First-principles data

[DFT (r2SCAN)] LaGa2Al2 (I4/mmm, tetragonal): real permittivity ε′ at 633 nm = -5.0, Im(ε) at 633 nm = 26
[DFT (r2SCAN)] La8CoNiIr2 (Cmmm, orthorhombic): real permittivity ε′ at 633 nm = -6.4, Im(ε) at 633 nm = 17